| formula | symmetry | case | method | density of states N(E) averaged over approximately EF ± 0.4 eV [states/eV per atom] |
|---|---|---|---|---|
| In6P2As3Sb | P3m1, No. 156 | +1% equibiaxial strain in (0001) | rev-vdW-DF2 | 0.469 |